First-principles data

| crystal | system | method | remark | solute binding energy relative to a substitutional site in bulk Ru, negative if bound [eV] |
|---|---|---|---|---|
| Cl at the (10-12)[1-210] symmetric tilt grain boundary in hcp Ru | substituting for Ru 3.4 Å from the boundary plane, one solute atom per 0.69 nm² | r²SCAN | this method missed its lab check | -0.15 |